Within ωB97M-V//r2SCAN+rVV10, the reaction [C4H9S]* + HfI4 → I* + [C4H9S]HfI3 at a full inhibitor layer of butanethiol (bound by BuSH + OH* → C4H9S* + H2O; 3.3 per nm²) on amorphous HfO2 surface bearing 6.7 OH groups per nm² (1.19 nm² surface unit cell) (remark: not checked against measurements; one patch of a glass that a learned potential made) is found to have an E(separated products) − E(separated reactants) of -0.15 eV.

The reaction Hf(NMe2)4 → C8H23HfN4* + H* (by C-H scission; Hf(NMe2)4 = tetrakis(dimethylamido)hafnium) at a full inhibitor layer of N,N-dimethylaniline (bound by PhNMe2 → C8H10N* + ½ H2; 1.9 per nm²) on bare Ru(0001) (1.57 nm² cell) was studied in r2SCAN+rVV10 (remark: the inhibitors move aside, over an unknown barrier), where its reacting C-H distance at the transition state equals 1.75 angstrom, its reacting H-Ru distance at the transition state equals 1.76 angstrom and its reacting C-Ru distance at the transition state equals 2.63 angstrom.

Within HSE06-D3(BJ)//r2SCAN+rVV10, the reaction [C2H3O2]* + Mo(PhEt)2 → [C2H3O2]Mo(PhEt)* + PhEt (Mo(PhEt)2 = bis(ethylbenzene)molybdenum) at a full inhibitor layer of acetic acid (bound by AcOH + OH* → C2H3O2* + H2O; 3.4 per nm²), less one molecule per cell, on amorphous SiO2 surface bearing 4.1 OH groups per nm² (1.45 nm² surface unit cell) (remark: not checked against measurements; from a constrained structure, not a true saddle; one patch of a glass that a learned potential made; the constraint may raise the top; the products lie above the transition state; the slab has a lower form) is found to have a transition-state energy relative to the separated reactants of 1.03 eV.

Within rev-vdW-DF2, the decomposition of surface-bound Al(N(CH3)2)F to adsorbed Al(N(CH3)2) and an adsorbed fluorine atom on the aluminum-terminated (110) face of γ-TiAl is found to have an Al–F distance in the transition state, breaking bond of 3.52 angstrom, a rigid-slab imaginary frequency at the first-order saddle point, given as a positive number of 79 1/cm, a net Bader charge on the adsorbate in the activated complex of -1.65 e and a zero-point energy contribution to the forward activation barrier of -0.02 eV.

the surface reaction CHC(O)CH2O(ads) + O(ads) → CHC(O)CHO(ads) + OH(ads) on Cu(111) was studied in r2SCAN+rVV10//rev-vdW-DF2 (remark: the same calculation in rev-vdW-DF2 missed its lab check), where its activation energy relative to the separately adsorbed reactants equals 1.39 eV.

Mg/V co-substituted wurtzite AlN with cation-site fractions of 16.7% Mg and 8.33% V (no applied stress, one SQS realization with cell contents Al36Mg8V4N48) was studied in LDA (remark: the same calculation in r2SCAN+rVV10 missed its lab check), where its high-frequency dielectric constant perpendicular to the c axis equals 5.30 and its electronic contribution-only relative permittivity ε∞,33, 3 ∥ c equals 5.64.

gaseous SbH2(NMe2) (name: (dimethylamido)dihydridoantimony) was studied in PBE0-D3(BJ)//ωB97X-D3(BJ) (remark: not checked against measurements; the ion is at best metastable), where its electron affinity (adiabatic) equals -0.12 eV and its vertical electron detachment energy of the anion equals 1.02 eV.

Within harmonic transition-state theory on rev-vdW-DF2, the elementary step AlH3Cl* + RhCl2* → AlH2Cl* + RhHCl2* on Al/Rh-terminated RhAl(110) (remark: this method missed its lab check on barriers; only an estimate, as no saddle converged; further bonds break past the saddle) is found to have a 200 °C forward rate constant per site at unit coverages, log10(k/s⁻¹) of 5.7, a 300 °C forward rate constant per site at unit coverages, log10(k/s⁻¹) of 6.9, a 400 °C forward rate constant per site at unit coverages, log10(k/s⁻¹) of 7.8 and a log10 of the reverse rate constant in s⁻¹ at 300 °C, per site at unit coverages of 4.3.